DFT results

formula  space group  case  method  nearest-neighbor Ru-O distance (charge state +6) [Å]  nearest-neighbor Ru-O distance (charge state +5) [Å]  nearest-neighbor Ru-O distance (charge state +4) [Å]  nearest-neighbor Ru-O distance (charge state +3) [Å]  nearest-neighbor Ru-O distance (charge state +2) [Å]  nearest-neighbor Ru-O distance (charge state +1) [Å]
B-diniobium pentoxide  C2/c  Ru_i  HSE06  1.77  1.88  1.89  1.97  2.04  2.03